Calculated properties

Task: estimate the r2SCAN result for SrZn(AsO$_{4}$)(OH) (P2$_{1}$2$_{1}$2$_{1}$).
Answer: minimum hydrogen–oxygen bond distance d$_{min}$ 0.98 Å, minimum arsenic–oxygen bond distance d$_{min}$ 1.69 Å, minimum zinc–oxygen bond distance d$_{min}$ 1.94 Å and minimum strontium–oxygen bond distance d$_{min}$ 2.49 Å

Q: What does r2SCAN give for CaPdAl (Imma)?
A: The minimum palladium–aluminum bond distance d$_{min}$ is 2.71 Å and the minimum calcium–palladium bond distance d$_{min}$ is 3.09 Å.